Calculated properties

r2SCAN+rVV10 and r2SCAN predicts that Cd$_2$SeS (P$\bar{4}$m2, tetragonal) has a centre of the most intense infrared absorption band of 253 cm^-1, an intensity of the strongest IR band of 317 km/mol, a total IR intensity of 913 km/mol and a maximum polar LO phonon wavenumber of 284 cm^-1. r2SCAN and HSE06 predicts that CuSO4·H2O (P-1) has a centre of the most intense infrared absorption band of 3319 cm^-1, an intensity of the strongest IR band of 1544 km/mol, a total IR intensity of 7668 km/mol and a maximum polar LO phonon wavenumber of 3491 cm^-1. r2SCAN+rVV10 and r2SCAN predicts that HgZn$_2$Te$_3$ (Cc, monoclinic) has a centre of the most intense infrared absorption band of 174 cm^-1, an intensity of the strongest IR band of 165 km/mol, a total IR intensity of 844 km/mol and a maximum polar LO phonon wavenumber of 199 cm^-1. r2SCAN and HSE06 gives Ba$_3$Rh$_2$O$_9$ (R$\bar{3}$c, rhombohedral) a centre of the most intense infrared absorption band of 662 cm^-1, an intensity of the strongest IR band of 2781 km/mol, a total IR intensity of 8392 km/mol and a maximum polar LO phonon wavenumber of 727 cm^-1. DFT (r2SCAN) gives elpasolite Cs$_2$NaScF$_6$ (Fm$\bar{3}$m, cubic) a centre of the most intense infrared absorption band of 437 cm^-1, an intensity of the strongest IR band of 1371 km/mol, a total IR intensity of 2408 km/mol and a maximum polar LO phonon wavenumber of 514 cm^-1. r2SCAN+rVV10 and r2SCAN gives Ba$_2$ZnS$_3$ (Pnma, orthorhombic) a centre of the most intense infrared absorption band of 163 cm^-1, an intensity of the strongest IR band of 390 km/mol, a total IR intensity of 2052 km/mol and a maximum polar LO phonon wavenumber of 328 cm^-1. DFT (r2SCAN) predicts that TiSn$_3$O$_8$ (Immm, orthorhombic) has a centre of the most intense infrared absorption band of 382 cm^-1, an intensity of the strongest IR band of 3988 km/mol, a total IR intensity of 13340 km/mol and a maximum polar LO phonon wavenumber of 774 cm^-1. DFT (r2SCAN) predicts that K$_2$Hg$_2$(SO$_3$)Cl$_4$ (P2$_1$/m, monoclinic) has a centre of the most intense infrared absorption band of 1001 cm^-1, an intensity of the strongest IR band of 670 km/mol, a total IR intensity of 3496 km/mol and a maximum polar LO phonon wavenumber of 1195 cm^-1. DFT (r2SCAN) gives CaAl$_2$Ge$_2$O$_8$ (P$\bar{3}$, trigonal) a centre of the most intense infrared absorption band of 766 cm^-1, an intensity of the strongest IR band of 2619 km/mol, a total IR intensity of 7901 km/mol and a maximum polar LO phonon wavenumber of 1152 cm^-1. DFT (r2SCAN) gives RbSF$_5$ (Pnma, orthorhombic) a centre of the most intense infrared absorption band of 549 cm^-1, an intensity of the strongest IR band of 681 km/mol, a total IR intensity of 2503 km/mol and a maximum polar LO phonon wavenumber of 785 cm^-1. r2SCAN+U and HSE06 predicts that Ba3Co2RuO9 (Cm) has a centre of the most intense infrared absorption band of 488 cm^-1, an intensity of the strongest IR band of 2539 km/mol, a total IR intensity of 12934 km/mol and a maximum polar LO phonon wavenumber of 742 cm^-1. DFT (r2SCAN) predicts that Ba$_3$(AsO$_4$)$_2$ (R$\bar{3}$m, rhombohedral) has a centre of the most intense infrared absorption band of 783 cm^-1, an intensity of the strongest IR band of 2390 km/mol, a total IR intensity of 6898 km/mol and a maximum polar LO phonon wavenumber of 890 cm^-1. DFT (r2SCAN) predicts that Bi2SiO5 (Cmc21) has a centre of the most intense infrared absorption band of 986 cm^-1, an intensity of the strongest IR band of 1452 km/mol, a total IR intensity of 8259 km/mol and a maximum polar LO phonon wavenumber of 1075 cm^-1. DFT (r2SCAN) predicts that Sm$_2$GeB$_2$O$_8$ (Pbcn, orthorhombic) has a centre of the most intense infrared absorption band of 812 cm^-1, an intensity of the strongest IR band of 1854 km/mol, a total IR intensity of 10667 km/mol and a maximum polar LO phonon wavenumber of 1149 cm^-1. PBEsol+U gives CuO (P4$_2$/mmc, tetragonal) a centre of the most intense infrared absorption band of 503 cm^-1, an intensity of the strongest IR band of 420 km/mol, a total IR intensity of 752 km/mol and a maximum polar LO phonon wavenumber of 608 cm^-1. r2SCAN+rVV10 and r2SCAN gives vacancy-ordered double perovskite Rb2SnBr6 (Fm-3m) a centre of the most intense infrared absorption band of 218 cm^-1, an intensity of the strongest IR band of 482 km/mol, a total IR intensity of 687 km/mol and a maximum polar LO phonon wavenumber of 237 cm^-1. DFT (r2SCAN) gives LaOS (Cmce) a centre of the most intense infrared absorption band of 284 cm^-1, an intensity of the strongest IR band of 633 km/mol, a total IR intensity of 2038 km/mol and a maximum polar LO phonon wavenumber of 507 cm^-1. r2SCAN+U and HSE06 gives SrMnO(BO$_3$) (Pnma, orthorhombic) a centre of the most intense infrared absorption band of 1223 cm^-1, an intensity of the strongest IR band of 1509 km/mol, a total IR intensity of 5903 km/mol and a maximum polar LO phonon wavenumber of 1333 cm^-1. r2SCAN+U and HSE06 predicts that KCr$_3$O$_8$ (C2/m, monoclinic) has a centre of the most intense infrared absorption band of 824 cm^-1, an intensity of the strongest IR band of 3563 km/mol, a total IR intensity of 9704 km/mol and a maximum polar LO phonon wavenumber of 1046 cm^-1. PBEsol+U predicts that Y$_2$ZnRhO$_6$ (P2$_1$/c, monoclinic) has a centre of the most intense infrared absorption band of 457 cm^-1, an intensity of the strongest IR band of 1265 km/mol, a total IR intensity of 9226 km/mol and a maximum polar LO phonon wavenumber of 636 cm^-1. r2SCAN+rVV10 and HSE06 predicts that Cs$_2$CuBr$_4$ (Pnma, orthorhombic) has a centre of the most intense infrared absorption band of 236 cm^-1, an intensity of the strongest IR band of 121 km/mol, a total IR intensity of 393 km/mol and a maximum polar LO phonon wavenumber of 251 cm^-1. r2SCAN+rVV10 and r2SCAN predicts that Sr$_5$P$_8$ (C2/m, monoclinic) has a centre of the most intense infrared absorption band of 444 cm^-1, an intensity of the strongest IR band of 1297 km/mol, a total IR intensity of 6237 km/mol and a maximum polar LO phonon wavenumber of 474 cm^-1. r2SCAN and HSE06 predicts that AuRhF6 (R-3) has a centre of the most intense infrared absorption band of 525 cm^-1, an intensity of the strongest IR band of 797 km/mol, a total IR intensity of 1655 km/mol and a maximum polar LO phonon wavenumber of 554 cm^-1. DFT (r2SCAN) predicts that Hf2Ru3Sb2 (R3m) has a centre of the most intense infrared absorption band of 187 cm^-1, an intensity of the strongest IR band of 1709 km/mol, a total IR intensity of 5038 km/mol and a maximum polar LO phonon wavenumber of 260 cm^-1. DFT (r2SCAN) gives columbite-type MgV2O6 (Pbcn) a centre of the most intense infrared absorption band of 604 cm^-1, an intensity of the strongest IR band of 1962 km/mol, a total IR intensity of 12032 km/mol and a maximum polar LO phonon wavenumber of 955 cm^-1. DFT (r2SCAN) gives ZnSO$_4$ (Cmcm, orthorhombic) a centre of the most intense infrared absorption band of 1003 cm^-1, an intensity of the strongest IR band of 1231 km/mol, a total IR intensity of 3994 km/mol and a maximum polar LO phonon wavenumber of 1262 cm^-1. DFT (r2SCAN) predicts that rhombohedral BaBiO$_3$ (R$\bar{3}$, rhombohedral) has a centre of the most intense infrared absorption band of 431 cm^-1, an intensity of the strongest IR band of 1747 km/mol, a total IR intensity of 5610 km/mol and a maximum polar LO phonon wavenumber of 525 cm^-1. r2SCAN+rVV10 and r2SCAN predicts that triclinic NbS$_3$ has a centre of the most intense infrared absorption band of 323 cm^-1, an intensity of the strongest IR band of 79.2 km/mol, a total IR intensity of 391 km/mol and a maximum polar LO phonon wavenumber of 581 cm^-1. DFT (r2SCAN) gives LaScGe2O7 (C2) a centre of the most intense infrared absorption band of 740 cm^-1, an intensity of the strongest IR band of 1306 km/mol, a total IR intensity of 9137 km/mol and a maximum polar LO phonon wavenumber of 862 cm^-1. r2SCAN+U and HSE06 predicts that MnP$_4$O$_{12}$ (P2$_1$, monoclinic) has a centre of the most intense infrared absorption band of 924 cm^-1, an intensity of the strongest IR band of 3484 km/mol, a total IR intensity of 16880 km/mol and a maximum polar LO phonon wavenumber of 1373 cm^-1. r2SCAN+U and HSE06 predicts that Sr2SnMoO6 (P21/c) has a centre of the most intense infrared absorption band of 578 cm^-1, an intensity of the strongest IR band of 1441 km/mol, a total IR intensity of 9974 km/mol and a maximum polar LO phonon wavenumber of 754 cm^-1. DFT (r2SCAN) gives Sn$_3$PS$_4$F$_3$ (R3, rhombohedral) a centre of the most intense infrared absorption band of 424 cm^-1, an intensity of the strongest IR band of 1726 km/mol, a total IR intensity of 5580 km/mol and a maximum polar LO phonon wavenumber of 561 cm^-1.